Computed values

The (11-20) surface of Y2SnN (R-3m) (3.5 Å film) was studied in mBEEF, where its work function Φ equals 2.71 eV.
Sb(Se) (site 4 of 5) in monoclinic ordered Sn0.5Ge0.5S0.375Se0.625 (#6) (1 in 10) was studied in DFT (LDA) (remark: doubtful: it includes the strain energy of another functional's geometry), where its energy of substitution equals 1.50 eV.